Simulation summary

Compound, Space group, Functional, Remark, Bulk over shear modulus, Longitudinal sound speed [km/s], Transverse sound speed [km/s], Mean sound speed [km/s], Debye temperature [K], Minimum lattice thermal conductivity [W/(m K)]
Ba2AuZrS5, Cmc21, r2SCAN+rVV10, "metallic, and in good metals electrons carry most of the heat", 2.20, 3.86, 2.05, 2.29, 234, 0.52
CuNi2O4, Fd-3m, r2SCAN+U, "metallic, and in good metals electrons carry most of the heat", 5.83, 6.20, 2.32, 2.63, 367, 1.3
PdCr2Se4, Fd-3m, r2SCAN, "metallic, and in good metals electrons carry most of the heat", 6.23, 4.04, 1.47, 1.67, 181, 0.51
CuGa2AsS2, I-4m2, r2SCAN, -, 1.95, 5.32, 2.94, 3.27, 359, 0.85
gadolinium dicarbide, I4/mmm, r2SCAN, "metallic, and in good metals electrons carry most of the heat", 2.49, 5.00, 2.56, 2.87, 350, 0.95
AuPb3, I-42m, r2SCAN, "metallic, and in good metals electrons carry most of the heat", 4.51, 2.37, 0.98, 1.11, 110, 0.26
Sc5RuIr4, P4/mmm, r2SCAN, "metallic, and in good metals electrons carry most of the heat", 2.06, 5.12, 2.78, 3.11, 363, 0.92
Pd5PtAl6, Immm, r2SCAN, "metallic, and in good metals electrons carry most of the heat", 3.01, 5.42, 2.60, 2.92, 359, 1.0
Ta2Ga3Al, C2/m, r2SCAN, "metallic, and in good metals electrons carry most of the heat", 2.29, 4.59, 2.41, 2.69, 312, 0.79
La2Ge2Si, C2/m, r2SCAN, "metallic, and in good metals electrons carry most of the heat", 1.94, 4.41, 2.44, 2.72, 277, 0.61
Zr3Mn2Ni, P4/mmm, r2SCAN, "metallic, and in good metals electrons carry most of the heat", 2.07, 4.87, 2.64, 2.95, 335, 0.82
Ti2FeGa2, I41/amd, r2SCAN, "metallic, and in good metals electrons carry most of the heat", 1.34, 5.94, 3.63, 4.01, 482, 1.2
LuNiGe2, Immm, r2SCAN, "metallic, and in good metals electrons carry most of the heat", 1.91, 4.61, 2.56, 2.86, 332, 0.83
C3H8Cl5N2NaO2Os, P-1, r2SCAN+rVV10, -, 2.42, 3.04, 1.57, 1.76, 222, 0.62
Ti6Ga2Al, P-62m, r2SCAN, "metallic, and in good metals electrons carry most of the heat", 2.04, 6.14, 3.35, 3.73, 434, 1.1
MgHf2Pd2, P4/mbm, r2SCAN, "metallic, and in good metals electrons carry most of the heat", 3.01, 4.25, 2.04, 2.29, 256, 0.65
SrCa2Te3, Immm, r2SCAN+rVV10, -, 1.55, 4.04, 2.38, 2.64, 243, 0.47
SrCu2Al5, Immm, r2SCAN, "metallic, and in good metals electrons carry most of the heat", 1.31, 6.39, 3.93, 4.34, 494, 1.2
La3Ga4Sn2, C2/m, r2SCAN, "metallic, and in good metals electrons carry most of the heat", 1.36, 4.37, 2.67, 2.94, 296, 0.62
Hf4Rh7Ge6, Im-3m, r2SCAN, "metallic, and in good metals electrons carry most of the heat", 2.05, 5.28, 2.87, 3.20, 380, 0.98
C8H7NO4S, P-1, r2SCAN+rVV10, -, 2.43, 3.73, 1.92, 2.15, 299, 0.92
Ti5Co4Pt, P4/mmm, r2SCAN, "metallic, and in good metals electrons carry most of the heat", 2.52, 5.64, 2.87, 3.22, 399, 1.1
SrRhIrSi2, I-4m2, r2SCAN, "metallic, and in good metals electrons carry most of the heat", 1.26, 5.11, 3.17, 3.50, 398, 0.93
Ti6CoAl2, P-62m, r2SCAN, "metallic, and in good metals electrons carry most of the heat", 1.95, 6.73, 3.72, 4.14, 488, 1.2